DFT results

crystal  space group  case  method  remark  result
monoclinic Ga2O3  -  (Cl_O–Ca_Ga) defect complex  DFT-HSE06  -  transition level above valence band (+2/+1) 0.33 eV; transition level below conduction band (+2/+1) 3.86 eV; transition level above valence band (+1/0) 0.48 eV; transition level below conduction band (+1/0) 3.70 eV
monoclinic Rb3Ac2BiS6  C2/m  N_S defect, on the 8j site with fractional coordinates 0.23, 0.34, 0.71  DD-RSH-CAM  -  transition level above valence band (+3/+2) 1.06 eV; transition level below conduction band (+3/+2) 3.27 eV
monoclinic Bi(HSeO3)(SeO3)  Cc  Mg_Bi defect  r²SCAN+rVV10 with HSE06 band edges  further charges may be stable  transition level above valence band (0/-1) 1.14 eV; transition level below conduction band (0/-1) 3.74 eV
K2Zn(H2P2O7)2·2H2O  P-1  interstitial O  r²SCAN with HSE06 band edges  -  transition level above valence band (+2/+1) 0.90 eV; transition level below conduction band (+2/+1) 6.23 eV; transition level above valence band (+1/0) 1.88 eV; transition level below conduction band (+1/0) 5.25 eV; transition level above valence band (0/-1) 2.89 eV; transition level below conduction band (0/-1) 4.24 eV
zinc-blende MgSe  -  N_Se defect  DFT-HSE06  further charges may be stable  transition level above valence band (0/-1) 0.74 eV; transition level below conduction band (0/-1) 2.93 eV
Ca3Al2As4  C2/c  As on Al's site  DFT-HSE06  further charges may be stable  transition level above valence band (+2/+1) 0.16 eV; transition level below conduction band (+2/+1) 1.57 eV; transition level above valence band (+1/0) 0.33 eV; transition level below conduction band (+1/0) 1.40 eV; transition level above valence band (0/-2) 1.13 eV; transition level below conduction band (0/-2) 0.60 eV
monoclinic MgPSeS2  C2/m  V_Mg defect  r²SCAN+rVV10 with HSE06 band edges  further charges may be stable  transition level above valence band (+2/+1) 0.09 eV; transition level below conduction band (+2/+1) 3.36 eV; transition level above valence band (+1/0) 0.57 eV; transition level below conduction band (+1/0) 2.88 eV; transition level above valence band (0/-1) 0.84 eV; transition level below conduction band (0/-1) 2.61 eV
AuInS  P21/c  Sn on In's site  DFT-HSE06  -  transition level above valence band (+1/0) 1.37 eV; transition level below conduction band (+1/0) 0.02 eV